DFT results

Within HISS, C4H6 (#12) ((001) biaxial strain, ε = -0.75%) is found to have a calculated bandgap energy of 6.63 eV.
Within HSE, ZrVS3Se (#6) (remark: doubtful) is found to have a calculated bandgap energy of 0.34 eV.
Within MS-PBEl, Nb4Ti4Ru4Al3Ga (#215) is found to have a calculated bandgap energy of 0.00 eV.
ordered Ba0.75Sr0.25Mg (#123) was studied in WC, where its calculated bandgap energy equals 0.00 eV.
Within HSEsol, RuSi2 (P4/mmm) is found to have a calculated bandgap energy of 0.00 eV.
Ti5Pb (Cmmm) was studied in HSE, where its calculated bandgap energy equals 0.00 eV.
Within HSE, ZrSi5Ge6 (C222) is found to have a calculated bandgap energy of 0.89 eV.
Ti2ReIr2CoAl2 (P-4m2) was studied in HSE, where its calculated bandgap energy equals 0.00 eV.
SiGe (P-3m1) was studied in M06-SX, where its calculated bandgap energy equals 0.98 eV. Experiment gives Si0.5Ge0.5 (alloy, amorphous) an optical gap of 1.43 eV (film, hydrogenated a-Si,Ge:H, about 50 at.% Ge, magnetron sputtered, Tauc plot).
Sc3Ru2Zn4 (#12) was studied in SG4, where its calculated bandgap energy equals 0.00 eV.
LiZn2AlO4 (I-42m) was studied in OFR2, where its calculated bandgap energy equals 2.51 eV.
BaSrCa2Te8 (#89) was studied in HSE, where its calculated bandgap energy equals 0.86 eV.
RaAgSF (#129) (+3% axial strain along [001] at fixed cross-section) was studied in HSE, where its calculated bandgap energy equals 2.18 eV.
C8H18N2Te4 (#12) ((100) biaxial strain, ε = -0.75%) was studied in HSE06+D3(BJ), where its calculated bandgap energy equals 1.33 eV.
H-type lanthanum disilicate (under uniaxial strain of +0.8% in the [010] direction) was studied in SCAN, where its calculated bandgap energy equals 5.46 eV.
USSe (Pnma) (+1.5% uniaxial strain along [100], other dimensions held) was studied in MVS (remark: doubtful: the cells may be in different spin or electronic states, so their differences needn't come from the stated change), where its calculated bandgap energy equals 0.15 eV.
Within DFT-LDA, Ni5CdP (#123) (lattice fixed to that of Ni5InP) is found to have a calculated bandgap energy of 0.00 eV.
Within HSE, AgCuZn4 (C2/m) (-3% biaxial strain in the (100) plane) (remark: doubtful: it relaxed to a cell whose proportions differ from the given one's by over 8%) is found to have a calculated bandgap energy of 0.00 eV.
Within HSE12, Bi3As5Te6 (#6) ((001) biaxial strain, ε = -1%) is found to have a calculated bandgap energy of 0.00 eV.
Within DD-r²SCANH, barium metasilicate (BaSiO3) (#19) (under an applied pressure of 6 GPa) is found to have a calculated bandgap energy of 8.53 eV.
Within HSE06+D3(BJ), C3H6N2S (#14) (under an applied pressure of 2 GPa) (remark: doubtful: the cell isn't fully relaxed) is found to have a calculated bandgap energy of 4.72 eV.
Within HSE06+D3(BJ), SnPt2S2Se4 (P3m1) (+2.4% uniaxial strain along [1-100]) is found to have a calculated bandgap energy of 0.00 eV.
Ba3Co2O6 (I4/mmm) was studied in HSE, where its calculated bandgap energy equals 0.00 eV.
Zn7CuO8 (#123) ((110) biaxial strain, ε = +2%) was studied in HSE (remark: doubtful), where its calculated bandgap energy equals 0.89 eV.